{"formula": "Pd12NiSn3", "sg": "P4/mmm", "case": "neutral N interstitial defect, vs. pure elements, 32 atoms/cell", "xc": "PBEsol", "energy of formation [eV]": 0.67}
{"formula": "LaY4Al5(110) slab", "sg": "P4/mmm", "case": "10.2 Å slab", "xc": "r²SCAN+SOC", "average DOS within approximately ±0.2 eV of the Fermi level [states/eV per atom]": 0.500}
{"formula": "HfZrSbAs(11-20) slab", "sg": "P-3m1", "case": "5.8 Å slab", "xc": "PET-MAD-S 1.6 (machine-learned potential)", "γ_surf [J m⁻²]": 1.54}
{"formula": "WSnS4", "case": "Cr-on-Sn substitution in a sheet, 1-in-6 replacement", "xc": "r2SCAN", "unit-cell edge length a [Å]": 3.350, "b [Å]": 6.145, "thickness d from the bottommost to the topmost atom [Å]": 3.118, "average bond length at the dopant site (6 nearest neighbors) [Å]": 2.416, "relative change in area per atom [%]": -2.766}
{"formula": "ZrTiNi4Si12", "sg": "C2/m", "xc": "SevenNet-l3i5 (machine-learned potential)", "remark": "doubtful: it relaxed to a cell whose proportions differ from the given one's by over 8%", "transverse wave speed cT in a polycrystalline solid [km/s]": 2.834, "θD^el [K]": 390.7}
{"formula": "PtIn2", "sg": "I4/mcm", "xc": "PET-OMat-S (machine-learned potential)", "heat of formation [eV per atom]": -0.39}
{"formula": "Ti3Ni3GeSi2(10-10) slab", "sg": "P-62m", "case": "15.8 Å slab", "xc": "r2SCAN", "γ_surf [J m⁻²]": 2.79}
{"formula": "MnCu3Al6", "sg": "P3m1", "xc": "PBEsol+DMFT", "maximum PM-phase persistent d-shell moment [Bohr magnetons]": 1.411, "largest instantaneous d-shell magnetic moment [Bohr magnetons]": 2.275, "quasiparticle mass enhancement": 2.418}
{"formula": "BaMnPF(100) slab", "sg": "P4/nmm", "case": "5.9 Å slab", "xc": "HSE06", "theoretical energy band gap [eV]": 0.00}
{"formula": "Sr7CaRu4Ga4", "sg": "R3m", "xc": "PET-OMAD-S (machine-learned potential)", "θD^el [K]": 217.0}
{"formula": "TaNbRu3", "sg": "Cmcm", "xc": "r2SCAN", "average DOS within approximately ±0.4 eV of the Fermi level [states/eV per atom]": 0.632, "E_mix (ref. Ta2Ru3 and Nb2Ru3, both I4/mmm) [meV/atom]": -0.094}
{"formula": "In2Ga3As3Sb2", "sg": "Cm", "case": "neutral Ga-on-In antisite, 30-atom cell, from the pure elements", "xc": "MS-PBEl", "remark": "doubtful: it includes the strain energy of another functional's geometry", "energy of formation [eV]": -0.23}